DFT results

SrY2F8 (C2/m) / r2SCAN / CBM effective mass 1.20 m_0
La3Cr4AmO12 (Pm, #6) / r2SCAN+U / CBM effective mass 14.00 m_0
C2H5KN3O4PS (P-1, #2) / r2SCAN+rVV10 / CBM effective mass 4.80 m_0
Rb2Pb2AsP (P3m1) / r2SCAN+rVV10 / CBM effective mass 0.25 m_0
Sr3NiInO6 (C2/c, #15) / r2SCAN+U / CBM effective mass 4.30 m_0
V2O2(OH)3 (Cm) / r2SCAN+U+rVV10 / CBM effective mass 7.50 m_0
K4LiPu3O12 (Im-3m, #229) / r2SCAN / CBM effective mass 1.90 m_0
BaCdF4 (Cmc21, #36) / r2SCAN / CBM effective mass 0.60 m_0
Na3Mg2WO6 (C2/m, #12) / r2SCAN+U / CBM effective mass 4.70 m_0
CoSCl (Pmmn) / r2SCAN+rVV10 / CBM effective mass 0.55 m_0
Ba4Hf3O10 (I4/mmm) / r2SCAN / CBM effective mass 0.74 m_0
HgGaAlS4 (I-4, #82) / r2SCAN / CBM effective mass 0.25 m_0
Rb2PaCl4F2 (C2/m, #12) / r2SCAN+rVV10 / CBM effective mass 9.40 m_0
Cu2SiSe3 (Cc, #9) / r2SCAN / CBM effective mass 0.14 m_0
BaSn2O3 (Pca21, #29) / r2SCAN+rVV10 / CBM effective mass 0.77 m_0
Sr3CdF8 (I4/mmm, #139) / r2SCAN / CBM effective mass 0.62 m_0
La2N2Se (C2/c, #15) / r2SCAN / CBM effective mass 0.53 m_0
Pr2Ta3O8Se2 (Pnnm, #58) / r2SCAN / CBM effective mass 3.40 m_0
Cu2SiTe3 (Cc, #9) / r2SCAN+rVV10 / CBM effective mass 0.34 m_0
ZnGaVO4 (C2/m) / r2SCAN+U / CBM effective mass 3.80 m_0
Rb2AgBiF6 (P21/c, #14) / r2SCAN / CBM effective mass 0.85 m_0
ordered ZnSe0.5S0.5 (R3m, #160) / r2SCAN / CBM effective mass 0.17 m_0
LiMoO2 (R-3m) / r2SCAN+U / CBM effective mass 2.50 m_0
CaAu2O4 (I41/a) / r2SCAN / CBM effective mass 2.50 m_0